First-principles data

SrCu2GeS4 (P3221) was studied in r2SCAN, where its average Bader volume of Sr equals 19.1 Å^3, its average Bader volume of Cu equals 14.6 Å^3, its average Bader volume of Ge equals 13.1 Å^3 and its average Bader volume of S equals 26.0 Å^3.
Within r2SCAN, TcPaO₅ (C2/c, no. 15) is found to have an average Bader volume of Pa of 15.5 Å^3, an average Bader volume of Tc of 9.7 Å^3 and an average Bader volume of O of 14.1 Å^3.